compound; symmetry; method; D(E) averaged from about 0.4 eV below to about 0.4 eV above EF [states/eV per atom]; E − E(F-43m ordering) [meV atom⁻¹]
AlIrLiNb; P4/nmm; PBEsol; 0.433; 213.5